Calculated properties

1. AuCu on β-Ga2O3(001): r2SCAN with HSE06 band edges (remark: this method failed its lab check) n-type Schottky barrier 1.42 eV, p-type Schottky barrier 2.76 eV
2. a-Hf₀.₇Si₀.₃O₁.₄₅N₀.₃₆ on GaN: r2SCAN with hybrid band edges (remark: a learned potential made the glass; this method failed a lab check: barrier for electrons) conduction-band offset ΔEc (Hf₀.₇Si₀.₃O₁.₄₅N₀.₃₆ relative to GaN) 2.12 eV
3. a-Ga₀.₈Mg₀.₂O₁.₀₂N₀.₂₅ on 4H-SiC: r2SCAN with hybrid band edges (remark: a learned potential made the glass; this method failed a lab check: barrier for electrons) conduction-band offset ΔEc (Ga₀.₈Mg₀.₂O₁.₀₂N₀.₂₅ relative to 4H-SiC) -1.066 eV
4. BeCu on AlGaN2(10-10): r2SCAN with HSE06 band edges (remark: this method failed its lab check) n-type Schottky barrier 1.89 eV, p-type Schottky barrier 2.29 eV